Computed values

rhombohedral AlBN2 [R3m, no. 160], +1% isotropic strain within the (0001) plane / DFT-r2SCAN (remark: without LO-TO splitting) / highest zone-center phonon: 1023 cm-1
orthorhombic Sn2Pb4S4TeSe [Amm2, no. 38], +1% (001) biaxial strain, out-of-plane dimension fixed / DFT-PBE / hole mass (harmonic mean over directions): 0.680 m_e / energy relative to the unstrained cell: 1.878 meV/atom / mean in-plane stress, positive in tension: 0.991 GPa